Computed values

- wurtzite-stannite Cu2MnSe4Si: PBEsol+DMFT largest lasting moment of a d shell in the paramagnet 4.774 μB, largest instantaneous moment of a d shell 4.798 μB
- tetragonal Cu4Fe2GaIn (P4/mmm): PBEsol+DMFT largest lasting moment of a d shell in the paramagnet 2.191 μB, largest instantaneous moment of a d shell 2.462 μB
- VAu4 (C2/m): PBEsol+DMFT largest lasting moment of a d shell in the paramagnet 2.778 μB, largest instantaneous moment of a d shell 3.097 μB
- hexagonal Laves phase Co3GeMn2: PBEsol+DMFT largest lasting moment of a d shell in the paramagnet 3.622 μB, largest instantaneous moment of a d shell 3.765 μB
- Ta4Ru3 (P6/mmm): PBEsol+DMFT largest lasting moment of a d shell in the paramagnet 0.204 μB, largest instantaneous moment of a d shell 1.558 μB, mass enhancement of the quasiparticles 1.139
- HfMnC (P-62m): PBEsol+DMFT largest lasting moment of a d shell in the paramagnet 0.312 μB, largest instantaneous moment of a d shell 1.843 μB, mass enhancement of the quasiparticles 1.339
- Mg4MnSTe4 (I-4): PBEsol+DMFT largest lasting moment of a d shell in the paramagnet 4.821 μB, largest instantaneous moment of a d shell 4.840 μB
- cubic FeGaMn2 (F-43m): PBEsol+DMFT largest lasting moment of a d shell in the paramagnet 2.456 μB, largest instantaneous moment of a d shell 2.895 μB
- cubic dicobalt phosphide (Fm-3m): PBEsol+DMFT largest lasting moment of a d shell in the paramagnet 0.075 μB, largest instantaneous moment of a d shell 1.349 μB, mass enhancement of the quasiparticles 1.363
- MnOsSe2 (P-4m2): PBEsol+DMFT largest lasting moment of a d shell in the paramagnet 2.553 μB, largest instantaneous moment of a d shell 3.003 μB
- monoclinic CuNi2 (P2/m): PBEsol+DMFT largest lasting moment of a d shell in the paramagnet 0.308 μB, largest instantaneous moment of a d shell 1.018 μB, mass enhancement of the quasiparticles 2.175
- Mg3HfTi2Ag6 (Cmmm): PBEsol+DMFT largest lasting moment of a d shell in the paramagnet 0.755 μB, largest instantaneous moment of a d shell 1.808 μB, mass enhancement of the quasiparticles 1.513
- rhombohedral CaFeO6Sb2 (R3), lattice fixed to that of CaFeBi2O6: PBEsol+DMFT largest lasting moment of a d shell in the paramagnet 3.877 μB, largest instantaneous moment of a d shell 3.896 μB
- cubic perovskite lanthanum titanium trioxide, 4 GPa: PBEsol+DMFT largest lasting moment of a d shell in the paramagnet 0.193 μB, largest instantaneous moment of a d shell 1.317 μB, mass enhancement of the quasiparticles 1.322
- orthorhombic AgCuO4Pd (Imma), -1% isotropic strain within the (001) plane: PBEsol+DMFT largest lasting moment of a d shell in the paramagnet 0.452 μB, largest instantaneous moment of a d shell 1.137 μB, mass enhancement of the quasiparticles 2.037
- orthorhombic Fe2NiPt2Rh3 (Pmm2): PBEsol+DMFT largest lasting moment of a d shell in the paramagnet 2.426 μB, largest instantaneous moment of a d shell 2.732 μB
- monoclinic Mo4NbTa2W2 (C2/m): PBEsol+DMFT largest lasting moment of a d shell in the paramagnet 0.070 μB, largest instantaneous moment of a d shell 1.742 μB, mass enhancement of the quasiparticles 1.050
- orthorhombic Mn5SiSn2 (Cmmm): PBEsol+DMFT largest lasting moment of a d shell in the paramagnet 2.588 μB, largest instantaneous moment of a d shell 2.956 μB
- tetragonal MnPd (P4/mmm), +2% isotropic strain within the (001) plane: PBEsol+DMFT (remark: not the ground state) largest lasting moment of a d shell in the paramagnet 3.939 μB, largest instantaneous moment of a d shell 4.022 μB
- monoclinic NbTe4Ti2 (C2/m), +2.25% isotropic strain within the (001) plane: PBEsol+DMFT largest lasting moment of a d shell in the paramagnet 0.794 μB, largest instantaneous moment of a d shell 1.912 μB, mass enhancement of the quasiparticles 1.740
- triclinic copper(II) metavanadate (P-1), -2.4% isotropic strain within the (001) plane: PBEsol+DMFT largest lasting moment of a d shell in the paramagnet 0.806 μB, largest instantaneous moment of a d shell 0.934 μB
- Cr3Si-type Mo3Sn: PBEsol+DMFT largest lasting moment of a d shell in the paramagnet 0.089 μB, largest instantaneous moment of a d shell 1.768 μB, mass enhancement of the quasiparticles 1.119
- tetragonal Co2LiSbSe4 (I-42m), -1% isotropic strain within the (001) plane: PBEsol+DMFT largest lasting moment of a d shell in the paramagnet 1.201 μB, largest instantaneous moment of a d shell 1.762 μB, mass enhancement of the quasiparticles 2.839
- tetragonal Cu2GeSb2SiTi2 (P-4m2), lattice fixed to that of Zr2Cu2GeSiSb2: PBEsol+DMFT largest lasting moment of a d shell in the paramagnet 0.086 μB, largest instantaneous moment of a d shell 1.641 μB, mass enhancement of the quasiparticles 1.112